DFT results

1. triclinic ordered Cd₀.₅Zn₀.₅Al₁.₅Ga₀.₅O₄ in #2: RPBE (remark: doubtful: it includes the strain energy of another functional's geometry) ΔH_mix relative to CdZnGa₄O₈ (C2/m) and CdZnAl₄O₈ (C2/m) 4.635 meV atom⁻¹